{"formula": "Ni4SrSb2", "sg": "R-3m, no. 166", "xc": "DFT-r2SCAN", "magnitude of the Sb quadrupole coupling constant [MHz]": 123, "highest pure quadrupole resonance frequency of antimony [MHz]": 36.9}